| Formula | Space group | System | Theory | ΔE vs. the undeformed cell [meV atom⁻¹] | avg. in-plane stress (+ = tension) [GPa] |
|---|---|---|---|---|---|
| Ba₂TiSnO₆ | P4/mmm | -2% biaxial strain parallel to (001) | rigid-ion Morse (force field) | 9.391 | -5.816 |